Calculated properties

According to RPBE on r2SCAN+rVV10 geometries, one Re atom on a free-standing octahedral (1T) ZrS<sub>2</sub> monolayer missing one S atom from its upper face (remark: the same calculation in r2SCAN+rVV10 missed its lab check) has a binding energy (at its deepest site, against the free atom, positive if bound) of 4.37 eV, an energy relative to the free atom (at the transition state for passing through) of -2.39 eV, an energy relative to an adatom on the pristine sheet (at its deepest site) of -0.51 eV and an energy relative to an adatom on the pristine sheet (at the transition state for passing through) of 1.46 eV.